an unsupported (011) nanosheet comprising 8 cationic layers of orthorhombic Pca21-HfO<sub>2</sub> (polarization along c, per 37 Å² cell: 4 H<sub>2</sub>O on each side, 1 H⁺ removed from the positive side and added to the negative side) was studied in PBEsol on r²SCAN+rVV10 geometries (remark: not checked against measurements), where its surface energy (mean of both faces, relative to the crystal and free H2O at 0 K) equals -0.56 J/m2, its energy relative to the bulk monoclinic (P21/c) phase and free H2O at 0 K equals -101.5 meV per cation and its energy of the crystal that it was cut from relative to the bulk monoclinic (P21/c) phase equals 60.0 meV per cation.

Within LAK on r²SCAN geometries, an O atom (bonded to 3 In and 1 Ga; 3.53 Å from the defect) at interstitial H (charge +1; as a hydroxyl; nearest metals Ga at 2.5 Å, Zn at 2.7 Å, In at 2.9 Å, Ga at 3.0 Å and In at 3.0 Å) in amorphous InGaZnO4 of low density (5.24 g/cm³) (remark: such values missed their lab check; a learned potential made the glass) is found to have a quadrupole coupling C_Q of ¹⁷O of -2.47 MHz.

Within r²SCAN+rVV10, atomic H adsorbed on a free monolayer of MoS<sub>2</sub> (adsorbate surface density 0.72 × 10¹⁸ m⁻²) is found to have a deformation energy of the surface of 0.37 eV, an interaction energy of the deformed adsorbate and surface of -1.13 eV, a nonlocal dispersion term of the adsorption energy of -0.03 eV, a zero-point energy change on adsorption of 0.21 eV and a highest harmonic wavenumber of the adsorbate of 2136 cm-1.

Within LAK on r²SCAN geometries, an O atom (neighbours In at 2.12 Å (which has 5 O), In at 2.14 Å (5 O), Zn at 2.14 Å (5 O), In at 2.23 Å (6 O); 3.18 Å from the defect) at an O vacancy (charge +1; the missing O was bonded to 1 In, 2 Ga and 1 Zn; nearest metals Ga at 1.8 Å, In at 1.9 Å, Ga at 2.5 Å, Zn at 2.6 Å and Ga at 3.8 Å) in amorphous In-Ga-Zn oxide (In:Ga:Zn = 1:2:1) (remark: not checked against measurements; a learned potential made the glass; this form is never the stable one in HSE06) is found to have an isotropic ¹⁷O hyperfine coupling of -28.7 MHz, a principal ¹⁷O hyperfine value (smallest in size) of -19.2 MHz, a principal ¹⁷O hyperfine value (middle in size) of -19.4 MHz and a principal ¹⁷O hyperfine value (largest in size) of -47.4 MHz.

Within optB88-vdW//rev-vdW-DF2, Al(Me-amd)Cl adsorbed on Al/Rh-terminated RhAl(110) (Me-amd: N,N'-dimethylacetamidinate) (remark: the same calculation in rev-vdW-DF2 missed its lab check) is found to have a formation energy (against Al(s), CH4(g), NH3(g), HCl(g) and H2(g)) of -0.09 eV.

an isolated pair of neutral He and W atoms (lowest electronic state found, spin-unrestricted) was studied in scalar-relativistic r²SCAN, where its expectation value of S² (0.35 Å apart) equals 6.03, its expectation value of S² (0.4 Å apart) equals 6.03, its expectation value of S² (0.45 Å apart) equals 6.03, its expectation value of S² (0.5 Å apart) equals 6.03, its expectation value of S² (0.6 Å apart) equals 2.22 and its expectation value of S² (0.7 Å apart) equals 2.20.

Within transition-state theory on optB88-vdW//r²SCAN+rVV10 (no better than guessing on published processes), the initial uptake of tricarbonyl(trimethylenemethane)ruthenium after the inhibitor 3-hexyne (100 Pa; a layer with a one-molecule gap in each cell wherever it stays) on amorphous MoO3 with 4.1 OH per nm² (a model of molybdenum's native oxide) versus amorphous SiO2 with 4.1 OH per nm² (precursor at 10 Pa) (remark: r2SCAN+rVV10 missed its lab check on sticking probabilities; first steps on ideal surfaces, not a film's selectivity; one patch of a glass that a learned potential made; the reference surface relaxed to a lower form; the slab has a lower form; this approach missed its lab check on selectivity; uptake on oxidised Mo is rough) is found to have a log10 of the uptake rate on oxidised Mo over that on SiO2 (150 °C) of -8.8.

Within B2GP-PLYP-D3(BJ)//ωB97X-D3(BJ), the gas-phase ion-pair formation e⁻ + SnMe3Et → SnMe3⁻ + C2H5⁺ + e⁻ (remark: not checked against measurements) is found to have a thermochemical threshold energy at 0 K of 9.28 eV.

Within ωB97X-D3(BJ), gaseous Ti(MeCp)F3⁻ (doublet, anion of: trifluoro(methylcyclopentadienyl)titanium) is found to have a shortest Ti-C distance (center to ligand) of 2.377 Å, a longest Ti-C distance (center to ligand) of 2.534 Å, a shortest Ti-F distance (center to ligand) of 1.864 Å, a longest Ti-F distance (center to ligand) of 1.895 Å, a smallest F-Ti-F angle of 97 degrees and a largest F-Ti-F angle of 116 degrees.

Within ωB97M-V/SMD//B3LYP-D4 with no outer waters, aqueous [RuF5(H2O)]²⁻ (octahedral, doublet) is found to have an intrinsic atomic orbital charge on Ru of 1.52 e, a mean intrinsic atomic orbital charge per F ligand of -0.73 e, an intrinsic atomic orbital charge on the water ligand of 0.15 e, an intrinsic atomic orbital charge on the most positive H of 0.431 e and a spin population on Ru of 0.90.

Within r²SCAN+rVV10, a Cl atom (bonded to W) of intact adsorbed WCl5 on NiAl(110) (clean surface) (adsorbed at a surface density of 1.08 × 10¹⁴ per cm²) is found to have a bond length Cl-W of 2.35 Å and a height above the adsorbate-free surface's top heavy atom of 4.6 Å.

Within HSE06 on r²SCAN+rVV10 geometries, wurtzite Al0.67Sc0.33N with Be on 4.17% of the cation sites and O on 4.17% of the anion sites (stress-free, one quasi-random Al30Sc16Be2N46O2 cell, uniform polarization reversal through the layered hexagonal structure) is found to have a calculated band gap (at the transition state) of 2.87 eV.

A Ga atom (bonded to 5 O; 3.92 Å from the defect) at an O vacancy holding two H (charge 0; as two H on metals; the missing O was bonded to 2 Ga and 1 Zn; nearest metals Ga at 1.9 Å, Ga at 2.0 Å, Zn at 2.2 Å, Ga at 3.1 Å and Ga at 3.2 Å) in amorphous In-Ga-Zn oxide (In:Ga:Zn = 1:3:2) was studied in LAK on r²SCAN geometries (remark: such values missed their lab check; a learned potential made the glass), where its quadrupole coupling C_Q of ⁷¹Ga equals 11.6 MHz.

ZrO<sub>2</sub> (Pca2₁) doped with Ge at 6.25% of the cation sublattice (coherent with the (111) plane of the polar phase at +1% biaxial strain, in its own most stable orientation, one SQS supercell (Zr<sub>30</sub>Ge<sub>2</sub>O<sub>64</sub>)) was studied in DFT-PBEsol (remark: not checked against measurements), where its shortest edge of the pseudocubic cell equals 5.041 Å, its middle edge of the pseudocubic cell equals 5.064 Å and its longest edge of the pseudocubic cell equals 5.311 Å.

Within RPBE//PBE0-D3(BJ), the gas-phase reaction CH3NHCH2CH2N(CH3)CH3 → CH3NHCH2CH2NCH3 + CH3 (remark: not checked against measurements) is found to have a reaction enthalpy at 298 K of 263.2 kJ/mol.

N on O's site in amorphous In-Zn oxide (In:Zn = 5:1) (at an O site originally bonded to Zn at 1.90 Å, In at 2.09 Å, In at 2.22 Å) was studied in HSE06 (relaxed in HSE06) (remark: a learned potential made the glass; not checked against measurements, and a related check on crystals missed; the RPA puts such levels lower in energy; one site in one model), where its transition level below conduction band (+1/-1) equals -0.23 eV.

Within ωB97M-V without VV10//ωB97X-D3(BJ), gaseous Ti(OEt) (name: ethoxotitanium) (remark: a ground state's spin is unsure) is found to have a dipole moment of 0.79 D.

Nitrogen displaced off-center from the silicon lattice site in VSi<sub>2</sub> (P6<sub>2</sub>22, No. 180) was studied in LAK + defect scattering theory (remark: not checked against measurements; only the initial slope, as a whole at.% may add far less), where its residual resistivity in the dilute limit (averaged over directions) equals 75.0 μΩ cm per at.%.

An N atom (bonded to 1 H at 1.02 Å and 3 Ga at 1.93 Å; 0.9 Å into the Al0.25Ga0.75N from the interface at the N face (000-1) of Al0.25Ga0.75N) in a stack of SiO<sub>2</sub> on polar Al<sub>0.25</sub>Ga<sub>0.75</sub>N surfaces was studied in HSE06 ΔSCF (remark: atoms' shifts narrowly missed their lab check; one small model of the interface), where its core-level N 1s binding-energy shift (relative to the mean line inside the Al0.25Ga0.75N) equals 0.77 eV.

Within ωB97X-D3(BJ), gaseous AlMe3 (name: trimethylaluminium (TMA)) is found to have a Hirshfeld charge on the Al atom of 0.59 e and a Hirshfeld charge on each methyl ligand of -0.20 e.

gaseous AgCl(PMe3) (name: chloro(trimethylphosphine)silver) was studied in binary-encounter-Bethe (BEB) theory on Hartree-Fock orbitals with an ωB97M-V threshold (remark: not checked against measurements; Hartree-Fock's electronic state may differ from DFT's), where its electron-impact ionization rate coefficient (Maxwellian electrons, kT = 2 eV) equals 7.4e-16 m³/s, its electron-impact ionization rate coefficient (Maxwellian electrons, kT = 3 eV) equals 5.1e-15 m³/s, its electron-impact ionization rate coefficient (Maxwellian electrons, kT = 5 eV) equals 3e-14 m³/s and its electron-impact ionization rate coefficient (Maxwellian electrons, kT = 10 eV) equals 1.4e-13 m³/s.

The initial uptake of methoxo(methyl)bis(methylcyclopentadienyl)hafnium after the inhibitor 3-hexyne (100 Pa; a layer with a one-molecule gap in each cell wherever it stays) on bare W(110) versus amorphous SiO2 with 4.1 OH per nm² (precursor at 10 Pa) was studied in transition-state theory on optB88-vdW//r²SCAN+rVV10 (no better than guessing on published processes) (remark: r2SCAN+rVV10 missed its lab check on sticking probabilities; first steps on ideal surfaces, not a film's selectivity; one patch of a glass that a learned potential made; the reference surface relaxed to a lower form; the slab has a lower form; this approach missed its lab check on selectivity; uptake on W(110) is rough), where its log10 of the uptake rate on W(110) over that on SiO2 (150 °C) equals -7.5, its log10 of the uptake rate on W(110) over that on SiO2 (250 °C) equals -7.6 and its log10 of the uptake rate on W(110) over that on SiO2 (350 °C) equals -7.6.

Within ωB97M-V/SMD//B3LYP-D4, the aqueous-phase scission of the Si–Si bond in SiH<sub>3</sub>-SiH<sub>3</sub> (a molecular model of silicon) by NH<sub>3</sub> (extra explicit H2O: 3, etchant: 1 mol/L, pathway: direct, no adduct) (remark: this method missed its lab check; no saddle was found, so a constrained structure stands in for it) is found to have an electronic energy of the first transition state relative to the separated reactants (Si-N forms and Si-Si breaks) of 103.5 kJ/mol.

Within DFT-PBEsol, Mg/Hf co-substituted wurtzite AlN with cation-site fractions of 8.33% Mg and 8.33% Hf (cell and ions relaxed to zero stress, one Al<sub>40</sub>Mg<sub>4</sub>Hf<sub>4</sub>N<sub>48</sub> SQS cell, single ferroelectric domain) (remark: not checked against measurements) is found to have an elastic constant C11 of 333 GPa, an elastic constant C12 of 138 GPa, an elastic constant C13 of 115 GPa, an elastic constant C33 of 278 GPa and an elastic constant C44 of 100 GPa.